Calculated properties

* Na2Cu2ThS4 (space group C2/m): r²SCAN energy above hull 28 meV/atom, cohesive energy 4.41 eV/atom, density 4.70 g/cm³, formation energy with spin-orbit coupling -1.330 eV/atom